Calculated properties

- wurtzite Ga0.75Sc0.25N with La on 2.08% of the cation sites, stress-free, one quasi-random Ga35Sc12LaN48 cell: DFT-PBEsol (remark: not checked against measurements) √(C33^D/ρ) 7.03 km s⁻¹
- Mg-substituted wurtzite ZnO (50% cation-site substitution), (0001) thin film under +3% biaxial strain, one quasirandom Zn24Mg24O48 supercell: DFT (LDA) (remark: not checked against measurements) √(C33^D/ρ) 6.12 km s⁻¹